According to r²SCAN ΔSCF on r²SCAN+rVV10 geometries, an I atom (bonded to Ti) of intact adsorbed TiI4 on Ir(111) surface with a 1/4 ML (2×2) oxygen overlayer in fcc hollow sites (coverage 0.98 × 10¹⁴ cm⁻²) (remark: its lab check passed, but had no case like this; at best metastable, as a reacted form is lower; a bond of the surface opens) has a core-level I 3d5/2 binding energy (from the Fermi level, calibrated to one measured line) of 618.32 eV.

According to r2SCAN meta-GGA, an O atom (bonded to 1 In and 3 Zn; 2.95 Å from the defect) at an O vacancy holding one H (charge -1; as H on metal; the missing O was bonded to 1 In, 1 Ga and 2 Zn; nearest metals Ga at 1.5 Å, Zn at 1.9 Å, In at 2.0 Å, Zn at 2.7 Å and Zn at 2.8 Å) in amorphous mixed oxide of indium, gallium and zinc in the atomic proportions 5:1:6 (remark: not checked against measurements; a learned potential made the glass; it may ionize in a larger cell; metals trap two of the electrons, and in HSE06 such forms are almost never as stable as charge +1; without the cell's charged background, about 0.2 eV higher per unit of positive charge; with the core hole its sign may differ) has an initial-state O 1s binding-energy shift (relative to its element's mean in the defect-free film) of -0.02 eV and an initial-state O 1s binding-energy shift (relative to the same atom without the defect) of -0.01 eV.

At the r2SCAN meta-GGA level, Ca diffusion via vacancies in WSi2 in #139 (substitutional on the Si site, paired with V_Si) shows a Bader charge of Ca (at the transition state) of 1.08 e, a magnetic moment of Ca (at the transition state) of 0 μB, a relaxation volume (at the transition state) of 10.7 Å³, a shortest Ca-W distance (at the transition state) of 2.59 Å and a shortest Ca-Si distance (at the transition state) of 2.66 Å.

At the RPBE ΔSCF on r²SCAN+rVV10 geometries level, a C atom (in C2H5Al; bonded to 3 H and Al) of reacted AlMe2Cl (split into C2H5Al (on Ta), H (on Ta) and Cl (on Ta)) on bare Ta(110) (coverage 0.81 per nm²) (remark: its lab check passed, but had no case like this; other products may be lower; a charge-transfer final state, so the main line may lie higher) shows a core-level C 1s binding energy (from the Fermi level, calibrated to one measured line) of 283.63 eV.

According to DD-PBE0 on HSE06 geometries, a Mn–S defect pair (MnGa–SN) in wurtzite GaN (charge +1, spin 2, about Cs symmetry, nucleus: Ga with 4 N at 1.92 to 1.97 Å, 2.87 Å from the atom with the most spin, mean of 2 alike) has a quadrupole coupling eQVzz/h of ⁶⁹Ga of -11.9 MHz and a net spin on the atom (in its Voronoi cell) of 0.008 electrons.

According to rev-vdW-DF2//r²SCAN+rVV10, MoCl5 adsorbed on fluorinated rutile SnO2(110) with 4.7 terminal and 4.7 bridging F per nm² (molecularly adsorbed at 0.78 per nm²) (remark: not checked against measurements; the gap nearly closes, so it's sensitive to the cell and method; depends on the slab's thickness) has an adsorption energy (negative if bound) of -1.11 eV.

According to r²SCAN+rVV10, the band of the symmetric N-H stretch of hydrogen-bonded NH2 bonded to Si (mixed with the N-H stretch of weakly hydrogen-bonded NH bonded to two Si; one mode per cell) at the reacting site after the step N-H* + N-Hf(NH2)3* → (N)2Hf(NH2)2* + NH3 (earlier: HfCl4 binds at N-H and loses Cl as HCl, then NH3 replaces the grafted group's Cl with NH2, releasing HCl (three times)) on (0001)-oriented β-Si3N4 with 6.0 NH2 and 6.0 NH surface species per nm² (in-plane cell area of 1.5 nm²) (remark: the product may have lower forms) has a mean length of the stretching bonds of 1.017 Å, a Cartesian force constant between the bond's two atoms (along the bond) of 39.2 eV/Å², a share of the named motion in the band of 70 % and a hydrogen-bond length from H to N of 2.13 Å.

At the GGA-PBEsol level, randomly distributed C interstitials in NiAl in #221 (6.1 defects per 100 lattice sites, starting position selected by DFT screening) (remark: the interstitials may not be on their most stable site; many interstitials left their starting site; a cell changed shape, which a film might not allow; not fully relaxed) shows a change in energy per interstitial (if begun instead on the site that a learned potential chose) of 0.02 eV.

At the harmonic transition-state theory on RPBE//rev-vdW-DF2 level, the reaction Cu(CH3CH(CH2)CH3)* → Cu* + CH3CH(CH2)CH3* on Al/Cu-terminated η2-CuAl(001) (axes b < c < a) shows a log10 of the forward rate constant in s⁻¹ (200 °C) of 4.8, a log10 of the forward rate constant in s⁻¹ (300 °C) of 6.1, a log10 of the forward rate constant in s⁻¹ (400 °C) of 7.1 and a log10 of the backward rate constant in s⁻¹ (300 °C, per site at unit coverages) of 6.5.

At the ωB97M-V//r²SCAN+rVV10 level, the reaction ZrH2* + 2 F* → Zr vacancy + ZrH2F2(g) at a top Zr atom (originally bonded to 6 F) on β-ZrF4(-111) surface (surface area of 1.80 nm² per cell) (remark: not checked against measurements) shows a desorption energy of the etch product of 2.65 eV.

At the rev-vdW-DF2 level, CH3CH(CH3)NCHCH3 adsorbed on the Co/Si termination of CoSi2(110) (remark: this method missed its lab check on binding energies) shows a harmonic free energy of adsorption at 10 Pa (200 °C) of -0.23 eV, a harmonic free energy of adsorption at 10 Pa (300 °C) of 0.06 eV and a harmonic free energy of adsorption at 10 Pa (400 °C) of 0.35 eV.

According to harmonic transition-state theory on rev-vdW-DF2, the reaction Mo(C6H6)* → Mo(cyclo[CCHCHCHCHCH])* + H* on Si-terminated Mo3Si(110) precovered with 17.7 Si per nm² (1.35 nm² cell) (remark: this method missed its lab check on clean surfaces' barriers; the barrier may be far too high, as the path may not begin at the reactant's lowest pose; the surface itself rearranges; the search may have missed a lower arrangement of the layer; the barrier may be too low, as DFT didn't follow the whole path) has a log10 of the forward rate constant in s⁻¹ (200 °C) of -3.6, a log10 of the forward rate constant in s⁻¹ (300 °C) of -0.5 and a log10 of the forward rate constant in s⁻¹ (400 °C) of 1.7.

According to r2SCAN meta-GGA, a Zn atom (bonded to 4 O; 3.96 Å from the defect) at an O vacancy (charge +2; the missing O was bonded to 2 Ga and 1 Zn; nearest metals Zn at 2.2 Å, Ga at 2.7 Å, Ga at 3.3 Å, Ga at 3.5 Å and Zn at 3.5 Å) in amorphous oxide of Ga and Zn in the atomic ratio 2:1 (remark: not checked against measurements; a learned potential made the glass; without the cell's charged background, about 0.2 eV higher per unit of positive charge; with the core hole its sign may differ) has an initial-state Zn 1s binding-energy shift (relative to its element's mean in the defect-free film) of -0.01 eV and an initial-state Zn 1s binding-energy shift (relative to the same atom without the defect) of -0.06 eV.

According to r²SCAN molecular dynamics, the recoil ejection of SiI from the surface of H/Si(111) (initially one H atop each surface Si) with 5.2 × 10¹⁴ cm⁻² of the H replaced by I (1.15 nm² cell, 0 K, initial velocity along the outward normal given to the whole SiI unit, which is anchored by 3 Si-Si bonds and whose Si sits 2.45 Å below the top atom) (remark: not checked against measurements) has an outward kinetic energy left to the Si once it has escaped (estimated after a recoil of 29.17 eV) of 1.51 eV and an outward kinetic energy left to the SiI once it has escaped (estimated after a recoil of 32.55 eV) of 23.30 eV.

According to r²SCAN+rVV10, SiMe3Cl adsorbed on hydroxylated monoclinic ZrO2(-111), with 2.3 terminal OH, 2.3 bridging OH and 2.3 H2O per nm² (coverage 0.75 per nm², reacted: split into SiC3H9 (on O) and Cl (on Zr), 1 Si-Cl bond opened) (remark: not checked against measurements; other products may be lower) has a reactive adsorption energy from the gas (negative if exothermic) of -1.56 eV.

According to HSE06 on r²SCAN+rVV10 geometries, (Be, Si)-codoped w-GaN with Be on 8.33% and Si on 8.33% of cation sites (zero stress, one Ga40Be4Si4N48 special quasirandom structure (SQS)) (remark: this method missed its lab check) has a calculated band gap (counting any defect levels) of 3.3 eV.

According to HSE06 hybrid DFT, interstitial-type O defect near the interface of a monoclinic ZrO2(001) layer on non-crystalline SiO2 (site in a-SiO2 at 4.1 Å from interface no. 1, coordinated by 2 Si in the 0 state and by 2 Si in the -2 state) (remark: one site in one model; the defect moves or rebonds away from this site; its depth differs with its charge) has a net spin moment (charge state -2) of 0.00 μB, a length of the O atom's shortest bond, to Si (charge state -2) of 1.602 Å and an intrinsic atomic orbital (IAO) charge of the O atom (charge state -2) of -0.94 e.

At the r²SCAN+rVV10 level, the reaction WCl5 → WCl4* + Cl* (dissociative adsorption) on bare α-Al2O3(0001) (1.37 nm² cell) shows a change in the cell's outward dipole (with the products adsorbed, from the surface before the step) of -0.61 e Å.

At the HSE06 (partly with r²SCAN force constants) + T-matrix and Boltzmann transport level, Hf on Ga's site in ZnInGaO4 in R3m (ordered model, charge +1, no free-carrier scattering, 1e20 defects/cm³, 300 K, relaxation-time approximation) (remark: the same calculation in r2SCAN missed its lab check on dopants that give free carriers; the defect's scattering is probably a little low; the real, disordered material conducts heat much less well) shows a phonon mean free path (below which 50% of the heat is carried) of 180 nm.

According to PW6B95-D3(BJ)//ωB97X-D3(BJ), the gas-phase ligand exchange SiH2I2 + SiH(CH3)3 → SiH3I + SiI(CH3)3 (remark: not checked against measurements) has a reaction enthalpy at 298 K of -20.8 kJ/mol.

According to G₀W₀@r²SCAN + r²SCAN+rVV10 relaxation energies, substitutional Nb on the Sb site (NbSb) in stibnite (Sb2S3) (4c Wyckoff site, 5 S neighbors, mean distance 2.70 Å) (remark: less sure for a partly filled d or f shell; not converged with the cell's size; not checked against measurements) has a transition level above valence band (+2/+1) of 1.20 eV.

According to PW6B95-D3(BJ)//ωB97X-D3(BJ), the reactant complex of the gas-phase abstraction Ir(cod)Cp + CH3 → Ir(cyclo[CH2CH2CHCHCH2CHCHCH])Cp + CH4 (doublet; cod: 1,5-cyclooctadiene) (remark: not checked against measurements) has an enthalpy at 298 K relative to the separated reactants of -7.3 kJ/mol.

According to r²SCAN+rVV10, a freestanding Hf0.5Zr0.5O2 membrane with (111) faces and 5 cation layers, derived from the centrosymmetric Pbcn polymorph (indices for lattice parameters 4.9, 5.7 and 5.2 Å, cation planes alternately Hf and Zr, ε_biaxial = +1.5%, pristine surfaces) (remark: not checked against measurements; it may have no barrier to the lower form; only metastable) has a surface stress along the cell's 7.29 Å edge (positive if tensile) of 1.15 N/m, a surface stress perpendicular to the cell's 7.29 Å edge (positive if tensile) of 1.11 N/m and a magnitude of the shear surface stress along the cell's 7.29 Å edge of 0.54 N/m.

At the ωB97M-V//ωB97X-D3(BJ) level, the gas-phase protolysis Sc(CH3O)2Cl + CH3OH → Sc(CH3O)3 + HCl (remark: this method missed its lab check on transition metals' reaction enthalpies) shows a reaction enthalpy at 298 K of 44.7 kJ/mol, a Gibbs energy of reaction at 100 °C and 1 bar of 49.2 kJ/mol, a Gibbs energy of reaction at 200 °C and 1 bar of 50.9 kJ/mol, a Gibbs energy of reaction at 300 °C and 1 bar of 52.6 kJ/mol and a Gibbs energy of reaction at 400 °C and 1 bar of 54.3 kJ/mol.

According to r2SCAN meta-GGA, an O atom (bonded to 2 In and 2 Ga; 2.87 Å from the defect) at an O vacancy with one H 2.6 Å away (charge -1; as H on metal; the missing O was bonded to 2 In and 1 Ga; the metals nearest to the vacant site are Ga at 1.6 Å, In at 1.9 Å, In at 2.0 Å, Ga at 3.6 Å and In at 3.7 Å) in amorphous oxide of In and Ga in the atomic ratio 1:1 (remark: such values missed their lab check; a learned potential made the glass; metals trap two of the electrons, and in HSE06 such forms are almost never as stable as charge +1) has a quadrupole coupling C_Q of ¹⁷O of 3.53 MHz and a field-gradient asymmetry η of 0.33.

At the RPBE level, a single Au adatom on V(110) (remark: the same calculation in r2SCAN+rVV10 missed its lab check on barriers; the slab's magnetism may be an artefact) shows a hopping diffusion barrier in the easiest direction of 0.261 eV.

At the GGA-PBEsol level, perovskite BaTiO3 with 2 Er for Ti and 1 O vacancy in 8 formula units (lowest arrangement found, stress-free, space group P1, pseudocubic axes a ≤ b ≤ c) (remark: the same calculation in PBEsol on the r2SCAN+rVV10 structure missed its lab check) shows an optical permittivity along a of 5.16, an optical permittivity along b of 5.17 and an optical permittivity along c of 5.03.

At the HSE06 hybrid DFT level, a Ca–vacancy defect pair (CaHf–VO) in baddeleyite-type HfO2 (O site with 3 Hf ligands, mean bond length 2.08 Å, net spin moment 0 μB when the charge is 0 and 1 μB when it is -1, metastable geometry at charge -1) (remark: such barriers missed their lab check, and real ones can be far lower) shows a classical capture barrier from the configuration-coordinate curves (electron capture at charge 0) of 0.00 eV and a Marcus capture barrier (electron capture at charge 0) of 0.00 eV.

According to r2SCAN meta-GGA, InSb (space group F-43m) doped with 9.0×10²⁰ cm⁻³ Se occupying 6.25% of the Sb sublattice (neutral dopants in a periodic supercell, lattice constants fixed at the undoped r2SCAN+rVV10 values, without SOC) (remark: not checked against measurements) has a Fermi level above the conduction band edge (undoped host with as many electrons in rigid bands) of 1.082 eV and a density of states at the Fermi level (undoped host with as many electrons in rigid bands) of 4.1e+21 per eV per cm³.

At the DD-RSH-CAM level, the Ru interstitial (Ru_i) in trigonal Te (remark: an unsure finite-size correction; a lower state may be missing; spin-orbit coupling matters here, and is left out; less sure for a partly filled d or f shell; a charge may not be stable; this method missed its lab check) shows a transition level below conduction band (+1/0) of 0.23 eV and a transition level below conduction band (0/-1) of 0.01 eV.

At the r2SCAN meta-GGA level, chlorine incorporated in place of oxygen in an amorphous oxide of In, Ga and Zn in the atomic ratio 1:3:2 (O site, original bond lengths Ga–O 1.84 Å, Zn–O 1.98 Å, Ga–O 2.01 Å, Zn–O 2.16 Å) (remark: a learned potential made the glass; not checked against measurements; one site in one model; a lower form of another sort isn't counted) shows a Fermi level, counted upwards from the conduction band minimum, at which the ion takes two electrons and parts into a neutral O vacancy and a distant ion (charge +1) of 0.26 eV.

At the HSE06 on r²SCAN+rVV10 geometries level, polar o-HfO2 with 12.5% of the cations replaced by Y and 3.12% of the O sites left vacant as compensation ((111) thin film, in-plane biaxial strain +2%, one Hf28Y4O62 quasirandom supercell, homogeneous ferroelectric switching along the polar/spacer layer-exchange path) shows a calculated band gap (at the transition state) of 5.2 eV.